reaction Mo(PhEt)2* → Mo(cyclo[C(CHCH3)CHCHCHCHCH])(PhEt)* + H* on Mo(321) precovered with 5.4 CO per nm², 1.67 nm² cell, PhEt: ethylbenzene by harmonic transition-state theory on rev-vdW-DF2 (remark: this method missed its lab check on clean surfaces' barriers; an adsorbate's ring lies on the surface, and has nearly left its metal; the barrier may be too low, as DFT didn't follow the whole path; may be too fast, as any rise to the separated fragments isn't counted) => log10(k1/s⁻¹), forward step, T = 200 °C 5.4, log10(k1/s⁻¹), forward step, T = 300 °C 6.6, log10(k1/s⁻¹), forward step, T = 400 °C 7.4
*RhCl(PF₃)₂ → *Rh(PF₃)₂ + *Cl on Rh(211) predosed with chlorine to 5.6 atoms nm⁻², simulation cell of 1.78 nm² in the surface plane by harmonic transition-state theory on r²SCAN+rVV10//rev-vdW-DF2 (remark: the same calculation in rev-vdW-DF2 missed its lab check on clean surfaces' barriers; a bond is so stretched that an adsorbate may be little more than its pieces; an adsorbed state may be short-lived; it may split as it lands; the saddle has no imaginary mode on a rigid slab; the slab's lower magnetic state isn't used; may be too fast, as any rise to the separated fragments isn't counted) => log10(k1/s⁻¹), forward step, T = 200 °C 8.8, log10(k1/s⁻¹), forward step, T = 300 °C 9.4, log10(k1/s⁻¹), forward step, T = 400 °C 9.9
reaction Ir(EtCp)(chd)* + O* → Ir(EtCp)* + cyclo[CH(O)CHCH2CH2CHCH]* on Ir(211) precovered with 7.7 O per nm², 1.82 nm² cell, chd: 1,3-cyclohexadiene by harmonic transition-state theory on optB88-vdW//rev-vdW-DF2 (remark: the same calculation in rev-vdW-DF2 missed its lab check on clean surfaces' barriers; an adsorbate's ring lies on the surface, and has nearly left its metal; the barrier may be too high, as the path starts above the reactants' lowest state; the path may rise further; only an estimate, as no saddle converged; may be too fast, as any rise to the separated fragments isn't counted; further bonds break past the saddle) => log10 of the forward rate constant in s⁻¹ at 200 °C, per site at unit coverages -11.3, log10 of the forward rate constant in s⁻¹ at 300 °C, per site at unit coverages -6.5, log10 of the forward rate constant in s⁻¹ at 400 °C, per site at unit coverages -3.1
the reaction CH3CH2I* → CH2CH2I* + H* on Ru(0001) precovered with 1.3 PhEt per nm², 1.59 nm² cell, PhEt: ethylbenzene by harmonic transition-state theory on r²SCAN+rVV10//rev-vdW-DF2 (remark: the same calculation in rev-vdW-DF2 missed its lab check on clean surfaces' barriers; may be too fast, as any rise to the separated fragments isn't counted; a reactant or product has no intact minimum; further bonds break past the saddle) => log10(k1/s⁻¹), forward step, T = 200 °C 12.1, log10(k1/s⁻¹), forward step, T = 300 °C 12.2, log10(k1/s⁻¹), forward step, T = 400 °C 12.4